{"compound": "VAg5", "space_group": "P2/m", "method": "r²SCAN", "shortest V nearest-neighbour distance [angstrom]": 2.871, "longest V–neighbour distance in the first coordination sphere [angstrom]": 2.909}
{"compound": "MgV2P2O10", "space_group": "C2/m", "method": "HSE06", "shortest V nearest-neighbour distance [angstrom]": 1.595, "longest V–neighbour distance in the first coordination sphere [angstrom]": 1.595}
{"compound": "β-vanadia", "method": "r2SCAN+D3(BJ)", "shortest V nearest-neighbour distance [angstrom]": 1.575, "longest V–neighbour distance in the first coordination sphere [angstrom]": 1.862}
{"compound": "Mo2WVSe5Te3", "space_group": "Pm", "method": "r2SCAN+D3(BJ)", "shortest V nearest-neighbour distance [angstrom]": 2.476, "longest V–neighbour distance in the first coordination sphere [angstrom]": 2.680}
{"compound": "TaNbVWTe8", "space_group": "Cm", "method": "r2SCAN+rVV10", "shortest V nearest-neighbour distance [angstrom]": 2.733, "longest V–neighbour distance in the first coordination sphere [angstrom]": 2.741}
{"compound": "V3Co7", "space_group": "C2/m", "method": "r²SCAN", "shortest V nearest-neighbour distance [angstrom]": 2.393, "longest V–neighbour distance in the first coordination sphere [angstrom]": 2.720}
{"compound": "α-zinc pyrovanadate", "method": "r²SCAN", "shortest V nearest-neighbour distance [angstrom]": 1.667, "longest V–neighbour distance in the first coordination sphere [angstrom]": 1.773}